Simulation summary

According to r2SCAN meta-GGA, Sr3AsN in Pnma has a calculated least direct gap of 1.17 eV.
At the r2SCAN meta-GGA level, Eu2PdSi3 in P6/mmm shows a formation energy of -0.81 eV per atom.
At the r2SCAN meta-GGA level, ordered K0.5Li0.5F in I-42d shows a density of 2.53 g/cm³ and a cohesive energy of 4.04 eV/atom.
According to DFT (PBE), Zr6GeSb2 in P-62m has a net magnetic moment of 0.00 μB per atom.
According to DFT (PBE), KAu in Fm-3m has a density of 4.92 g/cm³, an energy above competing phases of 44 meV/atom and a cohesive energy of 2.21 eV/atom.
According to rev-vdW-DF2, Cl2O4 in P21 has a density of 2.13 g/cm³.
According to r2SCAN+rVV10, Ca(NH2)2 in I41/amd has a volume of 9.6 Å³ per atom.
At the r2SCAN meta-GGA level, Sr4Zn2Sn3N8 in P-3m1 shows a volume of 14.1 Å³ per atom.